First-principles data

As3Ga7N2P2 (space group R3m), +0.75% (0001) biaxial strain by DFT (PBEsol) -> strain energy 1.138 meV atom⁻¹, mean in-plane normal stress in the tension-positive convention 1.279 GPa